orthorhombic ScRh6Ga5 in Cmmm
functional: PET-OMat-S (machine-learned potential)
lowest Γ-point phonon frequency excluding acoustic modes (imaginary reported as negative): 89.82 cm^-1

tetragonal Pd4As in P-421c
functional: DFT (PBEsol)
lowest Γ-point phonon frequency excluding acoustic modes (imaginary reported as negative): 63.50 cm^-1

tetragonal MgW4Ir5 in P4/mmm
functional: PET-OMAD-S (machine-learned potential)
lowest Γ-point phonon frequency excluding acoustic modes (imaginary reported as negative): 45.79 cm^-1

hexagonal SrAl2As2 in P63/mmc
functional: DFT (PBEsol)
lowest Γ-point phonon frequency excluding acoustic modes (imaginary reported as negative): 43.60 cm^-1

Hf2Co6B in Fm-3m
functional: DFT (PBEsol)
lowest Γ-point phonon frequency excluding acoustic modes (imaginary reported as negative): 94.76 cm^-1

tetragonal KLiZnTe2 in I-4m2
functional: PET-OMat-S (machine-learned potential)
lowest Γ-point phonon frequency excluding acoustic modes (imaginary reported as negative): 60.13 cm^-1

monoclinic Ti2TaAl9 in C2/m
functional: DFT (PBEsol)
lowest Γ-point phonon frequency excluding acoustic modes (imaginary reported as negative): 129.3 cm^-1

rhombohedral potassium azide (KN3) in R-3m
functional: optB88-vdW
lowest Γ-point phonon frequency excluding acoustic modes (imaginary reported as negative): 131.7 cm^-1

orthorhombic Pt2B in Pnnm
functional: DFT (PBEsol)
lowest Γ-point phonon frequency excluding acoustic modes (imaginary reported as negative): 59.58 cm^-1

tetragonal Y2HfP3 in I4/mmm
functional: SevenNet-l3i5 (machine-learned potential)
lowest Γ-point phonon frequency excluding acoustic modes (imaginary reported as negative): 57.80 cm^-1

hexagonal FeNi2 in P-62m
functional: PET-OMat-S (machine-learned potential)
lowest Γ-point phonon frequency excluding acoustic modes (imaginary reported as negative): 48.64 cm^-1

Cs3Ag2Cl3Br2 in I4/mmm
functional: PET-OMAD-S (machine-learned potential)
lowest Γ-point phonon frequency excluding acoustic modes (imaginary reported as negative): 18.23 cm^-1

Na2CdTiO4 in I-4
functional: MACE-MPA-0 (machine-learned potential)
lowest Γ-point phonon frequency excluding acoustic modes (imaginary reported as negative): 119.2 cm^-1

tetragonal Ru4CuAl5 in P4/m
functional: SevenNet-0 (machine-learned potential)
lowest Γ-point phonon frequency excluding acoustic modes (imaginary reported as negative): 95.18 cm^-1

hexagonal Mg3La3Pd2In in P-62m
functional: DFT (PBEsol)
lowest Γ-point phonon frequency excluding acoustic modes (imaginary reported as negative): 69.94 cm^-1

tetragonal MnRh2Al3 in P4/mmm
functional: r2SCAN meta-GGA
remark: doubtful
lowest Γ-point phonon frequency excluding acoustic modes (imaginary reported as negative): 118.1 cm^-1

NaAcPb2S4 in I4/mmm
functional: PET-OMat-S (machine-learned potential)
lowest Γ-point phonon frequency excluding acoustic modes (imaginary reported as negative): -27.75 cm^-1

orthorhombic ordered In0.5Ga0.5Se in Imm2
functional: SevenNet-l3i5+D3(BJ) (machine-learned potential)
lowest Γ-point phonon frequency excluding acoustic modes (imaginary reported as negative): 16.07 cm^-1

Co3AgCu3 in R3m
functional: DFT (PBEsol)
lowest Γ-point phonon frequency excluding acoustic modes (imaginary reported as negative): 46.15 cm^-1

tetragonal ordered CdSe0.2Te0.8 in I-4m2
functional: Stillinger-Weber (force field)
lowest Γ-point phonon frequency excluding acoustic modes (imaginary reported as negative): 41.68 cm^-1

BaCuBiTe3 in P21/m
functional: DFT (PBEsol)
lowest Γ-point phonon frequency excluding acoustic modes (imaginary reported as negative): 27.34 cm^-1

rhombohedral BaNi2Ge in R-3m
functional: MACE-MPA-0 (machine-learned potential)
lowest Γ-point phonon frequency excluding acoustic modes (imaginary reported as negative): 32.92 cm^-1

orthorhombic TiCo3Al2 in Cmmm
functional: DFT (PBEsol)
lowest Γ-point phonon frequency excluding acoustic modes (imaginary reported as negative): 153.3 cm^-1

Rh2Ni3 in R-3m
functional: r2SCAN meta-GGA
remark: doubtful
lowest Γ-point phonon frequency excluding acoustic modes (imaginary reported as negative): 77.71 cm^-1

monoclinic SrCa5S6 in C2/m
functional: PET-MAD-S 1.6+D3(BJ) (machine-learned potential)
lowest Γ-point phonon frequency excluding acoustic modes (imaginary reported as negative): 121.4 cm^-1

tetragonal ScRh2Si in I4/mmm
functional: PET-OMAD-S (machine-learned potential)
lowest Γ-point phonon frequency excluding acoustic modes (imaginary reported as negative): 134.5 cm^-1

orthorhombic SrCaHgP2 in Cmc21
functional: MACE-MPA-0 (machine-learned potential)
lowest Γ-point phonon frequency excluding acoustic modes (imaginary reported as negative): 46.31 cm^-1

tetragonal ordered Hf0.5Ti1.5Mn in P4/mmm
functional: PET-OMat-S (machine-learned potential)
lowest Γ-point phonon frequency excluding acoustic modes (imaginary reported as negative): 56.45 cm^-1

SrWGaO5 in C2/c
functional: PET-MAD-S 1.6 (machine-learned potential)
lowest Γ-point phonon frequency excluding acoustic modes (imaginary reported as negative): 77.59 cm^-1

LiCN4H2O in P-1
functional: rVV10
lowest Γ-point phonon frequency excluding acoustic modes (imaginary reported as negative): 80.72 cm^-1

Hf4VGa3 in I4/mcm
functional: SevenNet-0 (machine-learned potential)
lowest Γ-point phonon frequency excluding acoustic modes (imaginary reported as negative): 45.98 cm^-1

monoclinic CuHg2InSe4 in Cm
functional: DFT (PBEsol)
lowest Γ-point phonon frequency excluding acoustic modes (imaginary reported as negative): 21.19 cm^-1